With harmonic transition-state theory on RPBE//rev-vdW-DF2, we obtain for I transfer from adsorbed SiClI to the Ni/Si-terminated NiSi(010) surface (unit cell with b < a < c) to give SiCl* and I* a log10 of the rate constant of the forward reaction in s⁻¹ at 200 °C of 10.3, a log10 of the rate constant of the forward reaction in s⁻¹ at 300 °C of 10.7, a log10 of the rate constant of the forward reaction in s⁻¹ at 400 °C of 11.0 and a log10 of the site-normalized backward rate constant in s⁻¹ at unit coverages, 300 °C of 7.2.
Calculations on the reaction Ru(Me-amd)2(CO)2* → Ru(Me-amd)2(CO)* + CO* on Ru(0001) precovered with 5.7 NH per nm² (1.59 nm² cell, Me-amd: N,N'-dimethylacetamidinate) with harmonic transition-state theory on rev-vdW-DF2 (remark: this method missed its lab check on clean surfaces' barriers; may be too fast, as any rise to the separated fragments isn't counted) yield a log10 of the rate constant of the forward reaction in s⁻¹ at 200 °C of 11.1, a log10 of the rate constant of the forward reaction in s⁻¹ at 300 °C of 11.5, a log10 of the rate constant of the forward reaction in s⁻¹ at 400 °C of 11.8 and a common logarithm of the reaction probability per surface collision from the gas phase at 300 °C, layer blocking not included of 0.0.
Calculations on the reaction Sc(CH3NCH2)* → Sc* + CH3NCH2* on Sc/Si-terminated ScSi(010) (axes c < a < b) with harmonic transition-state theory on RPBE//rev-vdW-DF2 yield a log10 of the rate constant of the forward reaction in s⁻¹ at 200 °C of -4.6, a log10 of the rate constant of the forward reaction in s⁻¹ at 300 °C of -1.4, a log10 of the rate constant of the forward reaction in s⁻¹ at 400 °C of 0.8 and a log10 of the site-normalized backward rate constant in s⁻¹ at unit coverages, 300 °C of 10.2.
With harmonic transition-state theory on RPBE//rev-vdW-DF2, we obtain for SiH3N(CH3)2* dissociation to SiH2N(CH3)2* + H* on the (111) face of Si-terminated CoSi2 carrying 0.7 diisopropyl-diazabutadiene per nm² (1.49 nm² cell, iPr-dad: 1,4-diisopropyl-1,4-diazabutadiene) (remark: it may split as it lands; the saddle is mainly another motion than the bond's breaking; may be too fast, as any rise to the separated fragments isn't counted; the reactant is unbound in this method, so this means little) a log10 of the rate constant of the forward reaction in s⁻¹ at 200 °C of 7.8, a log10 of the rate constant of the forward reaction in s⁻¹ at 300 °C of 8.6 and a log10 of the rate constant of the forward reaction in s⁻¹ at 400 °C of 9.2.
Calculations on MoCl5* dissociation to MoCl4* + Cl* on Si/Mo(110) with 10.7 Si atoms/nm² (supercell area of 1.12 nm²) with harmonic transition-state theory on RPBE//rev-vdW-DF2 (remark: an adsorbed state may be short-lived; it may split as it lands; no saddle, as the path falls straight to the products; may be too fast, as any rise to the separated fragments isn't counted) yield a log10 of the rate constant of the forward reaction in s⁻¹ at 200 °C of 8.7, a log10 of the rate constant of the forward reaction in s⁻¹ at 300 °C of 9.3 and a log10 of the rate constant of the forward reaction in s⁻¹ at 400 °C of 9.8.
With harmonic transition-state theory on RPBE//rev-vdW-DF2, we obtain for surface reaction Al(CH3)2Br* → Al(CH3)Br* + CH3* over Al-terminated D0_23-ZrAl3(110) (remark: no saddle, as the path falls straight to the products) a log10 of the rate constant of the forward reaction in s⁻¹ at 200 °C of 13.0, a log10 of the rate constant of the forward reaction in s⁻¹ at 300 °C of 13.1, a log10 of the rate constant of the forward reaction in s⁻¹ at 400 °C of 13.1, a log10 of the site-normalized backward rate constant in s⁻¹ at unit coverages, 300 °C of 10.2 and a log10 of the reaction probability per incident gas molecule at 300 °C of -0.2.
Calculations on the reaction HfCp2Cl* → HfCpCl* + (Cp)* on Hf/N-terminated HfN(100) with harmonic transition-state theory on RPBE//rev-vdW-DF2 yield a log10 of the rate constant of the forward reaction in s⁻¹ at 200 °C of 12.4, a log10 of the rate constant of the forward reaction in s⁻¹ at 300 °C of 12.5, a log10 of the rate constant of the forward reaction in s⁻¹ at 400 °C of 12.6 and a log10 of the site-normalized backward rate constant in s⁻¹ at unit coverages, 300 °C of 6.0.
Calculations on the H-transfer step from adsorbed CHCCHCCH to the Ir(100) surface, CHCCHCCH* → CHCCHCC* + H* with harmonic transition-state theory on r²SCAN+rVV10//rev-vdW-DF2 (remark: the same calculation in rev-vdW-DF2 missed its lab check on barriers) yield a log10 of the rate constant of the forward reaction in s⁻¹ at 200 °C of 4.3, a log10 of the rate constant of the forward reaction in s⁻¹ at 300 °C of 5.9, a log10 of the rate constant of the forward reaction in s⁻¹ at 400 °C of 7.0 and a log10 of the site-normalized backward rate constant in s⁻¹ at unit coverages, 300 °C of 6.1.
Calculations on the reaction Rh(EtCp)(chd)* + O* → Rh(chd)* + cyclo[C(CH2CH3)(O)CHCHCHCH]* on Rh(211) precovered with 7.9 O per nm² (1.78 nm² cell, chd: 1,3-cyclohexadiene) with harmonic transition-state theory on r²SCAN+rVV10//rev-vdW-DF2 (remark: the same calculation in rev-vdW-DF2 missed its lab check on clean surfaces' barriers; the layer rearranges into a higher form than its reference, and a lower one may exist; an adsorbate's ring lies on the surface, and has nearly left its metal; the surface itself rearranges; DFT didn't follow the whole path; the slab's lower magnetic state isn't used; may be too fast, as any rise to the separated fragments isn't counted) yield a log10 of the forward rate constant in site⁻¹ s⁻¹ at 200 °C and unit coverages of -4.6, a log10 of the forward rate constant in site⁻¹ s⁻¹ at 300 °C and unit coverages of -1.5 and a log10 of the forward rate constant in site⁻¹ s⁻¹ at 400 °C and unit coverages of 0.7.
With harmonic transition-state theory on RPBE//rev-vdW-DF2, we obtain for Si3H8(ads) → SiH3SiH2SiH2(ads) + H(ads) on Me-amd-precovered (3.2 nm⁻²) Co/Si-terminated CoSi(100) (1.56 nm² cell, Me-amd: N,N'-dimethylacetamidinate) (remark: it may split as it lands; the layer has a lower arrangement that the search missed; the reactant is unbound in this method, so this means little) a log10 of the rate constant of the forward reaction in s⁻¹ at 200 °C of 7.5, a log10 of the rate constant of the forward reaction in s⁻¹ at 300 °C of 8.4 and a log10 of the rate constant of the forward reaction in s⁻¹ at 400 °C of 9.1.
Calculations on the elementary step CH3CCH* → CH3CC* + H* on NiAl(110) (Al/Ni termination, Al(CH3) precoverage 5.3 nm⁻²) (supercell area of 0.94 nm²) with harmonic transition-state theory on RPBE//rev-vdW-DF2 (remark: the layer rearranges into a higher form than its reference, and a lower one may exist) yield a log10 of the rate constant of the forward reaction in s⁻¹ at 200 °C of -2.2, a log10 of the rate constant of the forward reaction in s⁻¹ at 300 °C of 0.7, a log10 of the rate constant of the forward reaction in s⁻¹ at 400 °C of 2.8 and a log10 of the site-normalized backward rate constant in s⁻¹ at unit coverages, 300 °C of 1.4.
With harmonic transition-state theory on RPBE//rev-vdW-DF2, we obtain for the reaction SiCl2I* → SiClI* + Cl* on Si-terminated Mo5Si3(110) (remark: further bonds break past the saddle) a log10 of the rate constant of the forward reaction in s⁻¹ at 200 °C of 12.2, a log10 of the rate constant of the forward reaction in s⁻¹ at 300 °C of 12.3, a log10 of the rate constant of the forward reaction in s⁻¹ at 400 °C of 12.3 and a log10 of the site-normalized backward rate constant in s⁻¹ at unit coverages, 300 °C of 1.1.
Calculations on the reaction Cu(hfac)(vtms)* → Cu(CF3C(O)CC(CF3)O)(vtms)* + H* on Al-terminated θ-CuAl2(001) precovered with 21.9 Cu per nm² (1.83 nm² cell, hfac: hexafluoroacetylacetonate, vtms: vinyltrimethylsilane, SiC5H12) with harmonic transition-state theory on RPBE//rev-vdW-DF2 (remark: the surface itself rearranges; the layer rearranges into a lower form than its reference; it may split as it lands; counts from the reactant's rearranged layer; the top may be too high, as its layer is in a higher form than the reactant's; the layer is metastable; may be too fast, as any rise to the separated fragments isn't counted; the reactant is unbound in this method, so this means little) yield a log10 of the rate constant of the forward reaction in s⁻¹ at 200 °C of -4.4, a log10 of the rate constant of the forward reaction in s⁻¹ at 300 °C of -1.4 and a log10 of the rate constant of the forward reaction in s⁻¹ at 400 °C of 0.7.
Calculations on the step SiH4* + Br* → SiH3* + HBr* on Si-terminated Mo3Si(110) at a pre-existing Br coverage of 7.4 per nm² (supercell area of 1.35 nm²) with harmonic transition-state theory on rev-vdW-DF2 (remark: this method missed its lab check on clean surfaces' barriers; the barrier may be too high, as the path starts above the reactants' lowest state; the layer rearranges into a higher form than its reference, and a lower one may exist; only an estimate, as no saddle converged) yield a log10 of the forward rate constant in site⁻¹ s⁻¹ at 200 °C and unit coverages of -23.0, a log10 of the forward rate constant in site⁻¹ s⁻¹ at 300 °C and unit coverages of -17.2 and a log10 of the forward rate constant in site⁻¹ s⁻¹ at 400 °C and unit coverages of -13.0.
With harmonic transition-state theory on r²SCAN+rVV10//rev-vdW-DF2, we obtain for Pt(CH2)(CH3)(CO)2(ads) → Pt(CH3)(CO)2(ads) + CH2(ads) on Pt(111) (remark: the same calculation in rev-vdW-DF2 missed its lab check on barriers; a bond is so stretched that an adsorbate may be little more than its pieces; a ligand is bound by another atom than usual; the barrier may be far too high, as the path may not begin at the reactant's lowest pose) a log10 of the rate constant of the forward reaction in s⁻¹ at 200 °C of 5.2, a log10 of the rate constant of the forward reaction in s⁻¹ at 300 °C of 6.7 and a log10 of the rate constant of the forward reaction in s⁻¹ at 400 °C of 7.7.
Calculations on the Rh(PF3)2* → Rh(PF3)* + PF3* step on MnP-type RhSi(011) (setting b < a < c) with Si termination and 12.6 Si atoms nm⁻² of precoverage (supercell area of 1.58 nm²) with harmonic transition-state theory on RPBE//rev-vdW-DF2 (remark: the barrier may be too high, as the path starts above the reactants' lowest state; the search may have missed a lower arrangement of the layer) yield a log10 of the rate constant of the forward reaction in s⁻¹ at 200 °C of 3.0, a log10 of the rate constant of the forward reaction in s⁻¹ at 300 °C of 4.8, a log10 of the rate constant of the forward reaction in s⁻¹ at 400 °C of 6.0 and a log10 of the site-normalized backward rate constant in s⁻¹ at unit coverages, 300 °C of 4.6.
With harmonic transition-state theory on rev-vdW-DF2, we obtain for the decomposition of SiH3N(CH3)2* to N(CH3)2* + SiH3* on Si-covered Ru/Si-terminated RuSi(110) (CsCl structure type) at 14.4 Si/nm² (supercell area of 0.97 nm²) (remark: this method missed its lab check on clean surfaces' barriers) a log10 of the rate constant of the forward reaction in s⁻¹ at 200 °C of 6.7, a log10 of the rate constant of the forward reaction in s⁻¹ at 300 °C of 7.6, a log10 of the rate constant of the forward reaction in s⁻¹ at 400 °C of 8.2 and a log10 of the reaction probability per incident gas molecule at 300 °C of -4.5.
With harmonic transition-state theory on rev-vdW-DF2, we obtain for the reaction Ti(CH3CH(CH3)O)* → Ti* + CH3CH(CH3)O* on Si/Ti-terminated C54-TiSi2(131) (axes a < b < c) (remark: this method missed its lab check on barriers) a log10 of the rate constant of the forward reaction in s⁻¹ at 200 °C of 5.5, a log10 of the rate constant of the forward reaction in s⁻¹ at 300 °C of 6.8, a log10 of the rate constant of the forward reaction in s⁻¹ at 400 °C of 7.7 and a log10 of the site-normalized backward rate constant in s⁻¹ at unit coverages, 300 °C of 12.0.
With harmonic transition-state theory on RPBE//rev-vdW-DF2, we obtain for the elementary step WOF* → WF* + O* on Si-terminated WSi2(112) (tetragonal phase) at an initial O* coverage of 9.6 nm⁻² (supercell area of 1.24 nm²) (remark: the surface itself rearranges; the layer rearranges into a higher form than its reference, and a lower one may exist; the layer has a lower arrangement that the search missed; the barrier may be too high, as the path starts above the reactants' lowest state; the saddle has no imaginary mode on a rigid slab; the search may have missed a lower arrangement of the layer; may include a further rebuilding of the surface; the barrier may be too low, as DFT didn't follow the whole path) a log10 of the rate constant of the forward reaction in s⁻¹ at 200 °C of -8.6, a log10 of the rate constant of the forward reaction in s⁻¹ at 300 °C of -4.8 and a log10 of the rate constant of the forward reaction in s⁻¹ at 400 °C of -2.2.
Calculations on AlH2Cl* → AlH2* + Cl* on the Al-terminated Ni2Al3(10-11) surface with harmonic transition-state theory on RPBE//rev-vdW-DF2 yield a log10 of the rate constant of the forward reaction in s⁻¹ at 200 °C of 10.2, a log10 of the rate constant of the forward reaction in s⁻¹ at 300 °C of 10.6, a log10 of the rate constant of the forward reaction in s⁻¹ at 400 °C of 10.9, a log10 of the site-normalized backward rate constant in s⁻¹ at unit coverages, 300 °C of 9.8 and a log10 of the reaction probability per incident gas molecule at 300 °C of 0.0.
Calculations on the reaction SiH2I2* → SiHI2* + H* on Si-terminated PtSi(011) (axes b < a < c) precovered with 17.7 Pt per nm² (1.58 nm² cell) with harmonic transition-state theory on RPBE//rev-vdW-DF2 (remark: an adsorbed state may be short-lived; it may split as it lands; the saddle is mainly another motion than the bond's breaking) yield a log10 of the rate constant of the forward reaction in s⁻¹ at 200 °C of 12.0, a log10 of the rate constant of the forward reaction in s⁻¹ at 300 °C of 12.1 and a log10 of the rate constant of the forward reaction in s⁻¹ at 400 °C of 12.2.
With harmonic transition-state theory on r²SCAN+rVV10//rev-vdW-DF2, we obtain for the reaction MoP(PF3)4* → Mo(PF3)4* + P* on Mo/N-terminated β-Mo2N(001) (remark: the same calculation in rev-vdW-DF2 missed its lab check on barriers; a pose with a barely broken bond is lower; only an estimate, as no saddle converged) a log10 of the rate constant of the forward reaction in s⁻¹ at 200 °C of 12.4, a log10 of the rate constant of the forward reaction in s⁻¹ at 300 °C of 12.4 and a log10 of the rate constant of the forward reaction in s⁻¹ at 400 °C of 12.4.
Calculations on the reaction ScCl3* → ScCl2* + Cl* on Al/Sc-terminated Al3Sc(111) precovered with 5.2 C2H5 per nm² (1.16 nm² cell) with harmonic transition-state theory on r²SCAN+rVV10//rev-vdW-DF2 (remark: the same calculation in rev-vdW-DF2 missed its lab check on clean surfaces' barriers; the saddle has no imaginary mode on a rigid slab; the layer rearranges into a higher form than its reference, and a lower one may exist; getting through the layer probably has a higher barrier; may be too fast, as any rise to the separated fragments isn't counted) yield a log10 of the rate constant of the forward reaction in s⁻¹ at 200 °C of 5.6, a log10 of the rate constant of the forward reaction in s⁻¹ at 300 °C of 6.6, a log10 of the rate constant of the forward reaction in s⁻¹ at 400 °C of 7.3 and a common logarithm of the reaction probability per surface collision from the gas phase at 300 °C, layer blocking not included of 0.0.
With harmonic transition-state theory on optB88-vdW//rev-vdW-DF2, we obtain for cyclo[CH(SiH)CHCHCHCH](ads) → C5H5(ads) + SiH(ads) over Si/Ti-terminated Ti5Si3 (0001) (remark: the same calculation in rev-vdW-DF2 missed its lab check on barriers; the program warned about an electronic state) a log10 of the rate constant of the forward reaction in s⁻¹ at 200 °C of 11.3, a log10 of the rate constant of the forward reaction in s⁻¹ at 300 °C of 11.7, a log10 of the rate constant of the forward reaction in s⁻¹ at 400 °C of 12.0 and a log10 of the site-normalized backward rate constant in s⁻¹ at unit coverages, 300 °C of 1.1.
With harmonic transition-state theory on optB88-vdW//rev-vdW-DF2, we obtain for the dissociation of adsorbed SiBr3Cl into adsorbed SiBr3 and Cl on Mo/Si-terminated tetragonal MoSi2(110) (remark: the same calculation in rev-vdW-DF2 missed its lab check on barriers; the barrier may be too low, as DFT didn't follow the whole path) a log10 of the rate constant of the forward reaction in s⁻¹ at 200 °C of 8.2, a log10 of the rate constant of the forward reaction in s⁻¹ at 300 °C of 9.0, a log10 of the rate constant of the forward reaction in s⁻¹ at 400 °C of 9.5, a log10 of the site-normalized backward rate constant in s⁻¹ at unit coverages, 300 °C of 4.9 and a log10 of the reaction probability per incident gas molecule at 300 °C of 0.0.
Calculations on the reaction CH3N(C)CHCH(O)N(CH3)CH3* → CH3N(C)CHCH(O)N(CH2)CH3* + H* on Co(0001) with harmonic transition-state theory on optB88-vdW//rev-vdW-DF2 (remark: the same calculation in rev-vdW-DF2 missed its lab check on barriers) yield a log10 of the rate constant of the forward reaction in s⁻¹ at 200 °C of 3.0, a log10 of the rate constant of the forward reaction in s⁻¹ at 300 °C of 4.8, a log10 of the rate constant of the forward reaction in s⁻¹ at 400 °C of 6.0 and a log10 of the site-normalized backward rate constant in s⁻¹ at unit coverages, 300 °C of 5.1.